Calculated properties

HSEsol run on orthorhombic GaNb (Cmcm) finished: lowest Γ-point phonon frequency excluding acoustic modes (imaginary reported as negative) = 95.55 cm-1
PBEsol run on monoclinic P4Ta (C2/c) finished: lowest Γ-point phonon frequency excluding acoustic modes (imaginary reported as negative) = 106.8 cm-1, EPC constant λ = 0.329, 300 K electron mean free path = 9.051 nm
PBEsol run on monoclinic S2SeTeZn4 (Cm) finished: lowest Γ-point phonon frequency excluding acoustic modes (imaginary reported as negative) = 47.08 cm-1
PET-OMat-S (machine-learned potential) run on tetragonal CoNbPtSi2 (I-4m2) finished: lowest Γ-point phonon frequency excluding acoustic modes (imaginary reported as negative) = 93.58 cm-1